Crystal  System  Method  Remark  Result
dissociation C$_{6}$H$_{9}$NO$_{6}$ ⇌ C$_{6}$H$_{8}$NO$_{6}$⁻ + H⁺ in water  ligand, in any protonation state: nitrilotriacetate  PBE0-D3(BJ)/SMD//B3LYP-D4 with 12 explicit outer waters  the method's mean absolute error on like measurements is 1.6 log units; a structure keeps a stray imaginary mode  pKa (25 °C) 0.8
reaction [Si(C$_{2}$H$_{3}$O$_{2}$)(OH)$_{3}$] + H$_{2}$O ⇌ [Si(C$_{2}$H$_{3}$O$_{2}$)(OH)$_{4}$]⁻ + H⁺ in aqueous solution  ligand, in any protonation state: acetate  PBE0-D3(BJ)/SMD//B3LYP-D4 with 12 explicit outer waters  the same calculation in ωB97M-V/SMD missed its lab check; the method's mean absolute error on like measurements is 2.2 log units  pKa (25 °C) 8.4
VOF(OH)(H$_{2}$O)$_{3}$+ = VOF(OH)$_{2}$ + 2 H$_{2}$O + H+ (aqueous)  -  ωB97M-V/C-PCM//B3LYP-D4 with no outer waters and a literature proton hydration energy  the same calculation in ωB97M-V/SMD missed its lab check  pKa (25 °C) -13.0
formation of [BOF$_{3}$]²⁻(aq) and H⁺(aq) from [BF$_{3}$(OH)]⁻(aq)  -  ωB97M-V/SMD//B3LYP-D4 with 12 explicit outer waters  this method missed its lab check; the method's mean absolute error on like measurements is 1.6 log units  pKa (25 °C) 16.0; Δ$_{r}$G⦵(25 °C) 91.3 kJ mol⁻¹
formation of neutral [Cr(HO$_{2}$)$_{2}$(OH)(H$_{2}$O)$_{3}$] and H⁺ from the [Cr(HO$_{2}$)$_{2}$(H$_{2}$O)$_{4}$]⁺ cation in water  ligand, in any protonation state: peroxide  ωB97M-V/SMD//B3LYP-D4 with 12 explicit outer waters  this method missed its lab check; the method's mean absolute error on like measurements is 1.6 log units  pKa (25 °C) 4.7; Δ$_{r}$G⦵(25 °C) 26.6 kJ mol⁻¹
the aqueous equilibrium [Ge(C2H4NO2)(OH)3(H2O)] ⇌ [Ge(C2H4NO2)(OH)4]⁻ + H⁺  ligand, in any protonation state: glycinate  LC-ωPBE-D3(BJ)/SMD//B3LYP-D4 with no outer waters and a literature proton hydration energy  the same calculation in ωB97M-V/SMD missed its lab check; the method's mean absolute error on like measurements is 4.1 log units  pKa (25 °C) 6.6
proton dissociation step [WO(OH)2(H2O)3]^2+ <=> [WO2(OH)(H2O)3]^+ + H^+ in water  -  ωB97M-V/C-PCM//B3LYP-D4 with no outer waters and a literature proton hydration energy  the same calculation in ωB97M-V/SMD missed its lab check  pKa (25 °C) -20.8
[Ba(NH$_{3}$)(H$_{2}$O)$_{8}$]²⁺ = [Ba(NH$_{3}$)(OH)(H$_{2}$O)$_{6}$]⁺ + H$_{2}$O + H⁺ (aqueous)  -  PBE0-D3(BJ)/SMD//B3LYP-D4 with no outer waters and a literature proton hydration energy  the same calculation in ωB97M-V/SMD missed its lab check; the method's mean absolute error on like measurements is 4.1 log units  pKa (25 °C) 15.0
the aqueous equilibrium [Pd(NH2OH)(H2O)3]²⁺ ⇌ [Pd(NH2OH)(OH)(H2O)2]⁺ + H⁺  ligand, in any protonation state: hydroxylamine  PBE0-D3(BJ)/SMD//B3LYP-D4 with 12 explicit outer waters  the same calculation in ωB97M-V/SMD missed its lab check; the method's mean absolute error on like measurements is 2.2 log units; a structure keeps a stray imaginary mode  pKa (25 °C) 2.2
reaction [Pd(NH$_{3}$)$_{3}$(H$_{2}$O)]²⁺ ⇌ [Pd(NH$_{3}$)$_{3}$(OH)]⁺ + H⁺ in aqueous solution  -  ωB97M-V/SMD//B3LYP-D4 with 12 explicit outer waters  this method missed its lab check; the method's mean absolute error on like measurements is 1.6 log units  pKa (25 °C) 5.7; Δ$_{r}$G⦵(25 °C) 32.4 kJ mol⁻¹
reaction [Ru(HSO$_{4}$)(H$_{2}$O)$_{5}$]²⁺ ⇌ [Ru(SO$_{4}$)(H$_{2}$O)$_{5}$]⁺ + H⁺ in aqueous solution  ligand, in any protonation state: sulfate  LC-ωPBE-D3(BJ)/SMD//B3LYP-D4 with no outer waters and a literature proton hydration energy  the same calculation in ωB97M-V/SMD missed its lab check; the method's mean absolute error on like measurements is 4.1 log units  pKa (25 °C) -9.2
formation of neutral [Co(NO$_{3}$)(OH)(H$_{2}$O)$_{4}$] and H⁺ from the [Co(NO$_{3}$)(H$_{2}$O)$_{5}$]⁺ cation in water  ligand, in any protonation state: nitrate  ωB97M-V/C-PCM//B3LYP-D4 with no outer waters and a literature proton hydration energy  the same calculation in ωB97M-V/SMD missed its lab check  pKa (25 °C) 8.6
formation of [VO$_{3}$F]²⁻(aq) and H⁺(aq) from [VO$_{2}$F(OH)]⁻(aq)  -  r2SCAN-D4/SMD//B3LYP-D4 with 12 explicit outer waters  the same calculation in ωB97M-V/SMD missed its lab check; the method's mean absolute error on like measurements is 2.6 log units  pKa (25 °C) 4.6
ionization of C$_{7}$H$_{4}$NO$_{4}$⁻ to its conjugate base C$_{7}$H$_{3}$NO$_{4}$²⁻ and H⁺ in aqueous solution  ligand, in any protonation state: dipicolinate  ωB97M-V/C-PCM//B3LYP-D4 with no outer waters and a literature proton hydration energy  the same calculation in ωB97M-V/SMD missed its lab check  pKa (25 °C) 11.2
reaction [Sn(C$_{2}$H$_{3}$N$_{3}$)(H$_{2}$O)$_{3}$]²⁺ ⇌ [Sn(C$_{2}$H$_{3}$N$_{3}$)(OH)(H$_{2}$O)$_{2}$]⁺ + H⁺ in aqueous solution  ligand, in any protonation state: 1,2,4-triazole  r2SCAN-D4/SMD//B3LYP-D4 with no outer waters and a literature proton hydration energy  the same calculation in ωB97M-V/SMD missed its lab check; the method's mean absolute error on like measurements is 4.0 log units  pKa (25 °C) -0.3
aqueous equilibrium C6H7NO6²⁻ ⇌ C6H6NO6³⁻ + H⁺  ligand, in any protonation state: nitrilotriacetate  r2SCAN-D4/SMD//B3LYP-D4 with no outer waters and a literature proton hydration energy  the same calculation in ωB97M-V/SMD missed its lab check; the method's mean absolute error on like measurements is 3.4 log units  pKa (25 °C) 17.7
reaction [Sc(OH)(H$_{2}$O)$_{5}$]²⁺ ⇌ [Sc(OH)$_{2}$(H$_{2}$O)$_{4}$]⁺ + H⁺ in aqueous solution  -  LC-ωPBE-D3(BJ)/SMD//B3LYP-D4 with no outer waters and a literature proton hydration energy  the same calculation in ωB97M-V/SMD missed its lab check; the method's mean absolute error on like measurements is 4.1 log units; a structure keeps a stray imaginary mode  pKa (25 °C) 5.4
formation of neutral [Rh(OH)$_{3}$(H$_{2}$O)$_{3}$] and H⁺ from the [Rh(OH)$_{2}$(H$_{2}$O)$_{4}$]⁺ cation in water  -  DLPNO-CCSD(T)/CBS//B3LYP-D4 plus ωB97M-V/SMD solvation with no outer waters and a literature proton hydration energy  the same calculation in ωB97M-V/SMD missed its lab check; the method's mean absolute error on like measurements is 4.4 log units  pKa (25 °C) 6.6
reaction [Sn(NH$_{3}$)$_{2}$(H$_{2}$O)$_{2}$]²⁺ ⇌ [Sn(NH$_{3}$)$_{2}$(OH)(H$_{2}$O)]⁺ + H⁺ in aqueous solution  -  PBE0-D3(BJ)/SMD//B3LYP-D4 with 12 explicit outer waters  the same calculation in ωB97M-V/SMD missed its lab check; the method's mean absolute error on like measurements is 2.2 log units  pKa (25 °C) 0.9
ionization of [MoO$_{2}$Cl$_{2}$(H$_{2}$O)$_{2}$] in water to its conjugate base [MoO$_{2}$Cl$_{2}$(OH)(H$_{2}$O)]⁻ and H⁺  -  DLPNO-CCSD(T)/CBS//B3LYP-D4 plus ωB97M-V/SMD solvation with no outer waters and a literature proton hydration energy  the same calculation in ωB97M-V/SMD missed its lab check; the method's mean absolute error on like measurements is 4.4 log units  pKa (25 °C) 2.5
the aqueous equilibrium [Co(HSO4)(H2O)5]⁺ ⇌ [Co(SO4)(H2O)5] + H⁺  ligand, in any protonation state: sulfate  ωB97M-V/SMD//B3LYP-D4 with 12 explicit outer waters  this method missed its lab check; the method's mean absolute error on like measurements is 1.6 log units  pKa (25 °C) -2.9; Δ$_{r}$G⦵(25 °C) -16.3 kJ mol⁻¹
formation of [WO$_{2}$(C$_{6}$H$_{5}$O$_{7}$)(OH)]²⁻(aq) and H⁺(aq) from [WO$_{2}$(C$_{6}$H$_{6}$O$_{7}$)(OH)]⁻(aq)  ligand, in any protonation state: citrate  ωB97M-V/C-PCM//B3LYP-D4 with no outer waters and a literature proton hydration energy  the same calculation in ωB97M-V/SMD missed its lab check  pKa (25 °C) -0.9
reaction [Cr(HO$_{2}$)(H$_{2}$O)$_{5}$]²⁺ ⇌ [Cr(HO$_{2}$)(OH)(H$_{2}$O)$_{4}$]⁺ + H⁺ in aqueous solution  ligand, in any protonation state: peroxide  ωB97M-V/SMD//B3LYP-D4 with 12 explicit outer waters  this method missed its lab check; the method's mean absolute error on like measurements is 1.6 log units  pKa (25 °C) 1.9; Δ$_{r}$G⦵(25 °C) 10.9 kJ mol⁻¹
[Ba(H$_{2}$O)$_{9}$]²⁺ = [Ba(OH)(H$_{2}$O)$_{7}$]⁺ + H$_{2}$O + H⁺ (aqueous)  -  r2SCAN-D4/SMD//B3LYP-D4 with no outer waters and a literature proton hydration energy  the same calculation in ωB97M-V/SMD missed its lab check; the method's mean absolute error on like measurements is 4.0 log units  pKa (25 °C) 15.4
reaction [GaCl(H$_{2}$O)$_{5}$]²⁺ ⇌ [GaCl(OH)(H$_{2}$O)$_{4}$]⁺ + H⁺ in aqueous solution  -  r2SCAN-D4/SMD//B3LYP-D4 with no outer waters and a literature proton hydration energy  the same calculation in ωB97M-V/SMD missed its lab check; the method's mean absolute error on like measurements is 4.0 log units  pKa (25 °C) -1.0
H⁺ release from aqueous [WO(OH)2(H2O)3]⁺ to form dissolved [WO(OH)3(H2O)2]  -  PBE0-D3(BJ)/SMD//B3LYP-D4 with 12 explicit outer waters  the same calculation in ωB97M-V/SMD missed its lab check; the method's mean absolute error on like measurements is 2.2 log units  pKa (25 °C) 1.6
aqueous equilibrium [Ce(NH2OH)(H2O)7]³⁺ ⇌ [Ce(NH2O)(H2O)6]²⁺ + H2O + H⁺  ligand, in any protonation state: hydroxylamine  ωB97M-V/SMD//B3LYP-D4 with no outer waters and a literature proton hydration energy  this method missed its lab check; the method's mean absolute error on like measurements is 4.1 log units  pKa (25 °C) 3.7; Δ$_{r}$G⦵(25 °C) 21.2 kJ mol⁻¹
acid ionization C$_{7}$H$_{6}$NO$_{4}$⁺(aq) ⇌ H⁺(aq) + C$_{7}$H$_{5}$NO$_{4}$(aq)  ligand, in any protonation state: dipicolinate  ωB97M-V/SMD//B3LYP-D4 with 12 explicit outer waters  the method's mean absolute error on like measurements is 1.1 log units  pKa (25 °C) -0.2; Δ$_{r}$G⦵(25 °C) -1.1 kJ mol⁻¹
dissociation H$_{2}$O$_{2}$ ⇌ HO$_{2}$⁻ + H⁺ in water  ligand, in any protonation state: peroxide  PBE0-D3(BJ)/SMD//B3LYP-D4 with 12 explicit outer waters  the method's mean absolute error on like measurements is 1.6 log units  pKa (25 °C) 8.1
acid ionization CH$_{3}$N$_{4}$⁺(aq) ⇌ H⁺(aq) + CH$_{2}$N$_{4}$(aq)  ligand, in any protonation state: tetrazolate  ωB97M-V/SMD//B3LYP-D4 with 12 explicit outer waters plus a DLPNO-CCSD(T) correction found without them  the method's mean absolute error on like measurements is 1.0 log units  pKa (25 °C) -2.3
aqueous deprotonation with ligand loss [Ge(OH)$_{3}$(H$_{2}$O)$_{2}$]⁺ → [Ge(OH)$_{4}$] + H$_{2}$O + H⁺  -  ωB97M-V/C-PCM//B3LYP-D4 with no outer waters and a literature proton hydration energy  the same calculation in ωB97M-V/SMD missed its lab check  pKa (25 °C) -14.4
BiCl$_{2}$(H$_{2}$O)$_{6}$+ = BiCl$_{2}$(OH)(H$_{2}$O)$_{2}$ + 3 H$_{2}$O + H+ (aqueous)  -  ωB97M-V/C-PCM//B3LYP-D4 with no outer waters and a literature proton hydration energy  the same calculation in ωB97M-V/SMD missed its lab check  pKa (25 °C) -2.0